Simulation summary

hybrid DFT (HSE06) gives Zn at an interstitial site (Zn_i) in h-BN (space group P6_3/mmc) (remark: a lower state may be missing; the host's gap may be too narrow; this method missed its lab check) a transition level above valence band (+2/+1) of 2.41 eV, a transition level below conduction band (+2/+1) of 3.11 eV, a transition level above valence band (+1/0) of 2.97 eV, a transition level below conduction band (+1/0) of 2.54 eV, a transition level above valence band (0/-1) of 5.17 eV and a transition level below conduction band (0/-1) of 0.35 eV.
DD-RSH-CAM predicts that Ga on Si's site in α-Si3N4 (space group P31c) (on the 6c site with 4 N neighbours at a mean 1.73 Å) (remark: a lower state may be missing; the carriers may be the host's own; a charge may not be stable; this method missed its lab check) has a transition level above valence band (+1/0) of 0.54 eV and a transition level below conduction band (+1/0) of 6.71 eV.
hybrid DFT (HSE06) gives amorphous indium gallium oxide (1:2 In:Ga) with one O replaced by N (site: O, original bonds: O–Ga 1.88 Å, O–Ga 1.91 Å, O–Ga 1.95 Å) (remark: a learned potential made the glass; not checked against measurements, and a related check on crystals missed; one site in one model) a transition level above valence band (+1/-1) of 1.87 eV.
r2SCAN+rVV10 gives substitutional Al on the S site in freestanding 2H-WS2 monolayer (remark: such values missed their lab check) a transition level above valence band (+1/0) of 0.22 eV, a transition level below conduction band (+1/0) of 1.75 eV, a transition level relative to the vacuum level (+1/0) of -5.73 eV, a transition level above valence band (0/-1) of 1.41 eV, a transition level below conduction band (0/-1) of 0.56 eV and a transition level relative to the vacuum level (0/-1) of -4.54 eV.
hybrid DFT (HSE06) predicts that an As-on-Al substitution (AsAl) in α-Al2O3 (space group R-3c) (remark: the host's gap may be too narrow) has a transition level above valence band (-2/-4) of 7.45 eV and a transition level below conduction band (-2/-4) of 0.66 eV.
r2SCAN+rVV10 gives H adsorbed on free-standing monolayer 1T-ZrSe2 (remark: depends on the cell's size; the same atoms are lower as another defect; such values missed their lab check) a transition level above valence band (0/-1) of 0.97 eV, a transition level below conduction band (0/-1) of -0.13 eV and a transition level relative to the vacuum level (0/-1) of -5.02 eV.
DD-RSH-CAM predicts that a P-on-O substitution (PO) in MgO (remark: the host's gap may be too wide; this method missed its lab check) has a transition level above valence band (+3/0) of 3.59 eV, a transition level below conduction band (+3/0) of 4.94 eV, a transition level above valence band (0/-1) of 4.41 eV and a transition level below conduction band (0/-1) of 4.12 eV.
dielectric-dependent range-separated hybrid r2SCAN predicts that 2% biaxially compressed free-standing ML 2H-WSe2 containing one Re_W defect (remark: such values missed their lab check) has a transition level above valence band (+1/0) of 1.55 eV, a transition level below conduction band (+1/0) of 1.12 eV, a transition level relative to the vacuum level (+1/0) of -4.15 eV, a transition level above valence band (0/-1) of 2.27 eV, a transition level below conduction band (0/-1) of 0.40 eV and a transition level relative to the vacuum level (0/-1) of -3.43 eV.
hybrid DFT (HSE06) predicts that La on Hf's site in HfSiO4 (space group I41/amd) (in its lowest form at each charge) (remark: not checked against measurements) has a transition level above valence band (0/-1) of 0.51 eV, a pressure coefficient of the transition level's height above the valence band (0/-1) of -3 meV/GPa and a pressure coefficient of the transition level's depth below the conduction band (0/-1) of 28 meV/GPa.
HSE06 + a hydrogenic model with r2SCAN's band mass predicts that Na at an interstitial site (Na_i) in β-SiC (remark: a lower state may be missing; this method missed its lab check) has a transition level above valence band (+1/0) of 2.19 eV and a transition level below conduction band (+1/0) of 0.04 eV.
DD-r2SCAN gives H at an interstitial site (H_i) in zinc-blende SiGe (ordered alloy, ground-state structure in each charge state) (remark: not checked against measurements) a transition level above valence band (+1/-1) of 0.46 eV, a pressure coefficient of the transition level's height above the valence band (+1/-1) of -28 meV/GPa and a pressure coefficient of the transition level's depth below the conduction band (+1/-1) of 12 meV/GPa.
HSE06 + a hydrogenic model with r2SCAN's band mass predicts that interstitial Li in zinc-blende InAs (space group F-43m) (remark: a lower state may be missing; spin-orbit coupling matters here, and is left out; this method missed its lab check) has a transition level above valence band (+1/0) of 0.43 eV and a transition level below conduction band (+1/0) of 0.00 eV.
hybrid DFT (HSE06) predicts that a vacancy of O next to a vacancy of Si in ZrSiO4 (space group I41/amd) (in its lowest form at each charge) (remark: not checked against measurements) has a transition level above valence band (-2/-3) of 5.80 eV, a pressure coefficient of the transition level's height above the valence band (-2/-3) of 17 meV/GPa and a pressure coefficient of the transition level's depth below the conduction band (-2/-3) of 11 meV/GPa.
DFT (r2SCAN) gives interstitial O in amorphous Ga-Zn oxide (Ga:Zn = 1:5) (at a site where it rests at charge 0 as a peroxide ion, with O bonded to Zn at 1.94 Å, Zn at 2.00 Å, and O bonded to Zn at 1.96 Å, Zn at 1.97 Å) (remark: a learned potential made the glass; not checked against measurements, and a related check on crystals missed; one site in one model) a transition level above valence band (0/-2) of 0.48 eV.
G0W0@r2SCAN + r2SCAN+rVV10 relaxation energies gives a F-on-Se substitution (FSe) in alpha-GeSe (remark: not converged with the cell's size; not checked against measurements) a transition level above valence band (+1/-1) of 0.94 eV.
r2SCAN+rVV10 with HSE06 band edges gives C at an interstitial site (C_i) in In3AlAs4 (space group P-43m) (alloy with an ordered atomic arrangement) (remark: a charge may not be stable; a lower state may be missing; spin-orbit coupling matters here, and is left out) a transition level above valence band (+2/+1) of 0.12 eV and a transition level below conduction band (+2/+1) of 0.91 eV.